Calculated properties

When a (101)-oriented Ca₄Pt₃Au surface in P4/mmm, No. 123 (outermost layer a half-occupied layer of Pt, subsurface 2 Ca) is calculated with r²SCAN, the specific surface energy is 0.94 J m⁻².
When a (011)-oriented Cs₂Au₂SnS₄ surface in Fddd, No. 70 (outermost layer Cs, subsurface S) is calculated with r2SCAN+rVV10, the specific surface energy is 0.22 J m⁻².
When the (116) surface of La2MoO6 in I41/acd (ending in O over 2 O) is calculated with r²SCAN, the specific surface energy is 0.60 J m⁻².
When a (101)-oriented Tb₂Ni₂Zn surface in Immm, No. 71 (outermost layer a half-occupied layer of Zn, subsurface Tb) is calculated with r²SCAN, the specific surface energy is 1.44 J m⁻².
When a (10-14)-oriented rhombohedral perovskite LaNiO₃ surface (outermost layer O, subsurface LaNiO) is calculated with r²SCAN, the specific surface energy is 1.29 J m⁻².
When a (11-20)-oriented Sr₄PdO₆ surface in R-3c, No. 167 (outermost layer 2 Sr, subsurface 2 O) is calculated with r²SCAN, the specific surface energy is 0.92 J m⁻².
When a (101)-oriented La₁₀S₁₉ surface in P4₂/n, No. 86 (outermost layer S (out of LaS), subsurface a half-occupied layer of S, La (out of LaS) and LaS) is calculated with r²SCAN, the specific surface energy is 0.72 J m⁻².
When a (001)-oriented B19 NbPt surface (outermost layer Pt, subsurface Nb) is calculated with r²SCAN, the specific surface energy is 2.11 J m⁻².
When a (20-1)-oriented HfNb₅C₄ surface in C2/m, No. 12 (outermost layer a half-occupied layer of Nb, subsurface Nb and 2 C) is calculated with r²SCAN, the specific surface energy is 3.18 J m⁻².
When a (10-1)-oriented HgSnS surface in P2₁/m, No. 11 (outermost layer Sn, subsurface S) is calculated with r2SCAN+rVV10, the specific surface energy is 0.23 J m⁻².
When a (10-10)-oriented Nd₃UO₆Cl₃ surface in P6₃/m, No. 176 (outermost layer Cl, subsurface Nd) is calculated with r²SCAN, the specific surface energy is 0.49 J m⁻².
When a (001)-oriented BiCuO₂ surface in P2₁/m, No. 11 (outermost layer O, subsurface Bi) is calculated with r2SCAN+rVV10, the specific surface energy is 0.34 J m⁻².
When a (001)-oriented Ti₄O surface in Pmmm, No. 47 (outermost layer a half-occupied layer of Ti₂O, subsurface 2 Ti) is calculated with r²SCAN, the specific surface energy is 2.54 J m⁻².
We ran r2SCAN+rVV10 on the (100) surface of YAgSn2Se4 in P2/m (ending in half a plane of YSn over 2 Se) and found that its specific surface energy is 0.47 J m⁻².
When a (101)-oriented TbPtAl surface in Pnma, No. 62 (outermost layer TbPt, subsurface Tb) is calculated with r²SCAN, the specific surface energy is 1.32 J m⁻².
When a (101)-oriented PtNb₈S₂₀ surface in C2/m, No. 12 (outermost layer S, subsurface 3 S) is calculated with r2SCAN+rVV10, the specific surface energy is 0.30 J m⁻².